formula	symmetry	case	functional	result
C7Si6Sn	R3m	-3% uniaxial strain parallel to [1-100]	PET-OMat-S (machine-learned potential)	strain energy per atom 12.21 meV atom⁻¹; uniaxial stress (+ tensile, − compressive) -11.65 GPa
ClLi4N	R-3m	-3% (0001) biaxial strain	PBEsol	strain energy per atom 9.586 meV atom⁻¹; average in-plane stress (σxx + σyy)/2 (tensile > 0) -4.020 GPa
tetragonal perovskite strontium hafnium oxide	-	+3% (001) biaxial strain	PET-OMat-S (machine-learned potential)	strain energy per atom 22.06 meV atom⁻¹; average in-plane stress (σxx + σyy)/2 (tensile > 0) 8.112 GPa
GaLiMo2O8	P-1	-3.6% (010) biaxial strain	r2SCAN	strain energy per atom 11.06 meV atom⁻¹; average in-plane stress (σxx + σyy)/2 (tensile > 0) -3.664 GPa
Mg2ZnO3	P-3m1	+2% biaxial strain in the (0001) plane, other dimensions held	PET-OMat-S (machine-learned potential)	strain energy per atom 8.994 meV atom⁻¹; average in-plane stress (σxx + σyy)/2 (tensile > 0) 7.057 GPa
β-gallium monosulfide	P63/mmc	-1.5% (0001) biaxial strain	PBE+D3	strain energy per atom 4.540 meV atom⁻¹; average in-plane stress (σxx + σyy)/2 (tensile > 0) -2.075 GPa
ordered In0.25Al0.75As	R3m	+1.6% (0001) biaxial strain	GFN1-xTB (tight binding)	strain energy per atom 3.743 meV atom⁻¹; average in-plane stress (σxx + σyy)/2 (tensile > 0) 1.619 GPa
Ga5AlN6	P31m	+4.5% biaxial strain in the (0001) plane	GFN1-xTB (tight binding)	strain energy per atom 31.21 meV atom⁻¹; average in-plane stress (σxx + σyy)/2 (tensile > 0) 7.999 GPa
Pt2S6Sn	P-3m1	-2% (0001) biaxial strain	PET-OMat-S+D3(BJ) (machine-learned potential)	strain energy per atom 9.390 meV atom⁻¹; average in-plane stress (σxx + σyy)/2 (tensile > 0) -4.074 GPa
CdMo2O8Zn	P2	+1.6% (100) biaxial strain	PBEsol	strain energy per atom 2.812 meV atom⁻¹; average in-plane stress (σxx + σyy)/2 (tensile > 0) 2.955 GPa
HfSe8Sn2Zr	C2	-3% (010) biaxial strain, out-of-plane dimension fixed	PET-MAD-S 1.6+D3(BJ) (machine-learned potential)	strain energy per atom 5.856 meV atom⁻¹; average in-plane stress (σxx + σyy)/2 (tensile > 0) -1.094 GPa
GaInO3	Cm	+1.2% (001) biaxial strain	PBEsol	strain energy per atom 1.539 meV atom⁻¹; average in-plane stress (σxx + σyy)/2 (tensile > 0) 2.043 GPa
Co2Ta	Fd-3m	+1% (111) biaxial strain	PET-OMat-S (machine-learned potential)	strain energy per atom 3.321 meV atom⁻¹; average in-plane stress (σxx + σyy)/2 (tensile > 0) 4.095 GPa
GaInPSb	R3m	+0.8% uniaxial strain along [0001]	PET-MAD-S 1.6 (machine-learned potential)	strain energy per atom 0.553 meV atom⁻¹; uniaxial stress (+ tensile, − compressive) 0.803 GPa
CdMgS4Zn2	P3m1	+3% uniaxial strain parallel to [0001]	MACE-MPA-0 (machine-learned potential)	strain energy per atom 5.658 meV atom⁻¹; uniaxial stress (+ tensile, − compressive) 2.732 GPa
As2Ca2OSr2	Cmm2	+2% (100) biaxial strain	PET-OMAD-S (machine-learned potential)	strain energy per atom 6.476 meV atom⁻¹; average in-plane stress (σxx + σyy)/2 (tensile > 0) 2.051 GPa
Ge3Ni2Pt2Si	Pm	-3% (001) biaxial strain	PET-OMat-S (machine-learned potential)	strain energy per atom 17.66 meV atom⁻¹; average in-plane stress (σxx + σyy)/2 (tensile > 0) -6.312 GPa
HfIrO8Ru2	C2/m	+1.2% uniaxial strain parallel to [100]	MACE-MPA-0 (machine-learned potential)	strain energy per atom 0.435 meV atom⁻¹; uniaxial stress (+ tensile, − compressive) 1.092 GPa
molybdic anhydride	-	two-dimensional crystal, biaxially strained in plane by -0.8%	PBE	strain energy per atom 1.203 meV atom⁻¹; average in-plane stress (tensile positive) -1.114 N/m
ordered Sn0.5Si0.5O2	Cmmm	-0.75% (010) biaxial strain	PBEsol	strain energy per atom 2.843 meV atom⁻¹; average in-plane stress (σxx + σyy)/2 (tensile > 0) -5.653 GPa
L10 PtZn	-	-2% (001) biaxial strain	PET-OMat-S (machine-learned potential)	strain energy per atom 6.809 meV atom⁻¹; average in-plane stress (σxx + σyy)/2 (tensile > 0) -3.812 GPa
BST 50/50	P4/mmm	+2.4% (100) biaxial strain	PBE	strain energy per atom 13.11 meV atom⁻¹; average in-plane stress (σxx + σyy)/2 (tensile > 0) 6.816 GPa
Co2SiO4	Fd-3m	-0.5% biaxial strain in the (001) plane	PET-OMat-S (machine-learned potential)	strain energy per atom 0.431 meV atom⁻¹; average in-plane stress (σxx + σyy)/2 (tensile > 0) -1.482 GPa
ferruccite (sodium borofluoride)	Cmcm	+1.2% shear, axes [010] and [001]	LDA	strain energy per atom 0.100 meV atom⁻¹; shear stress τ 0.250 GPa